{"compound": "W2B (ditungsten boride)", "space_group": "I4/mcm, tetragonal", "system": "(101) face, 3.6-Å-thick slab", "method": "SevenNet-0 (machine-learned potential)", "E_surf [J/m2]": 3.5}
{"compound": "TaHf4N4", "space_group": "I4/m, tetragonal", "system": "(001) face, 4.5-Å-thick slab", "method": "r2SCAN+SOC", "E_surf [J/m2]": 1.8}
{"compound": "Ag6La5Sr", "space_group": "Cmmm, orthorhombic", "system": "(100) face, 8.0-Å-thick slab", "method": "HSE06", "remark": "doubtful: it includes the strain energy of another functional's geometry", "E_surf [J/m2]": 0.8}
{"compound": "GaZnIr", "space_group": "P-62m, hexagonal", "system": "(10-10) face, 20.5-Å-thick slab", "method": "PET-OMAD-S (machine-learned potential)", "E_surf [J/m2]": 1.5}
{"compound": "Pt2MoSiGe2", "space_group": "Pmc2_1, orthorhombic", "system": "(110) face, 9.9-Å-thick slab", "method": "rVV10", "remark": "doubtful: it includes the strain energy of another functional's geometry", "E_surf [J/m2]": 1.7}
{"compound": "Al2PtBa", "space_group": "Cmcm, orthorhombic", "system": "(001) face, 11.0-Å-thick slab", "method": "PBEsol", "E_surf [J/m2]": 1.1}
{"compound": "Tl2KBr3", "space_group": "Immm, orthorhombic", "system": "(010) face, 13.1-Å-thick slab", "method": "PET-OMat-S (machine-learned potential)", "E_surf [J/m2]": 0.1}
{"compound": "Zr5YN6", "space_group": "C2/m, monoclinic", "system": "(010) face, 14.6-Å-thick slab", "method": "r2SCAN+SOC", "remark": "doubtful: it includes the strain energy of another functional's geometry", "E_surf [J/m2]": 3.0}